{"formula": "TaC", "sg": "Fm-3m", "case": "one S atom captured by the C monovacancy, S coordination: 6 Ta + 12 C", "xc": "r²SCAN", "energy quantum of the softest of the three localised sulfur vibrations with the host held fixed [meV]": 48, "S LVM energy (middle of 3 modes, fixed host) [meV]": 48, "energy of the highest of the three local vibrational modes of S in a frozen host lattice [meV]": 48}